First-principles data

substitutional Al (on Ti) at the (101) twin interface in Strukturbericht C54 TiSi2, 1.24 solute atoms per nm², with a the shortest axis and c the longest by PBEsol (remark: not checked against measurements) → segregation energy from the same sort of site in bulk TiSi2 (negative if bound) (most stable site) -0.21 eV